Computed values

formula  case  method  remark  result
elementary step H2* → 2H* on Mo(110) in the presence of 2.3 C6H6* per nm²  A = 1.75 nm²  harmonic transition-state theory on rev-vdW-DF2  this method missed its lab check on clean surfaces' barriers  log₁₀(k_−1/s⁻¹), reverse step, per site with θ = 1 for each reacting adsorbate, T = 300 °C 5.1; base-10 logarithm of the reaction probability per incident gas molecule at 300 °C, if not blocked by the layer 0.0
reaction Ru(EtCp)(dmpd)* + O* → Ru(CH3C(CH)CHC(CH2)CH3)(EtCp)* + OH* on Ru(0001)  dmpd: 2,4-dimethylpentadienyl  harmonic transition-state theory on RPBE//rev-vdW-DF2  -  log₁₀(k_−1/s⁻¹), reverse step, per site with θ = 1 for each reacting adsorbate, T = 300 °C -8.6
splitting of surface-bound SiClN(CH3)2 into surface-bound SiN(CH3)2 and one chlorine adatom on the silicon/titanium-terminated (131) face of C54 TiSi2 (a-axis shortest, c-axis longest)  -  harmonic transition-state theory on r2SCAN+rVV10//rev-vdW-DF2  the same calculation in rev-vdW-DF2 missed its lab check on barriers; no saddle, as the path falls straight to the products; a reactant or product has no intact minimum  log₁₀(k_−1/s⁻¹), reverse step, per site with θ = 1 for each reacting adsorbate, T = 300 °C 8.3